The (110) surface of Sn (Fm-3m) (5.1 Å film) was studied in PBE, where its surface energy equals 0.3 J/m². When Sn (I41/amd) is measured, the mean surface energy is 0.673 J/m² (at melting point, in vacuum, zero creep).
zircon-type ZrSiO4(110) surface (film 7.0 angstroms in thickness) was studied in RPBE, where its surface energy equals 1.0 J/m².